HSE predicts that Sc5GaTe4 [I4/m] has a calculated band gap with spin-orbit coupling of 0.00 eV. r²SCAN gives Ni₂IrZn₄ [No. 139] a calculated band gap with spin-orbit coupling of 0.00 eV. HSE predicts that Ca₃PtSn₃Bi₂ [No. 189] has a calculated band gap with spin-orbit coupling of 0.00 eV. HSE gives Bi4MnFe3O12 [P1] a calculated band gap with spin-orbit coupling of 2.63 eV.